First-principles data

formula	symmetry	functional	remark	maximum site-projected spin moment [μB]
Co2ZrWO8	Amm2, no. 38	PBEsol	not the ground state	2.854
Y2Co12As7	P-6	PBE	-	0.980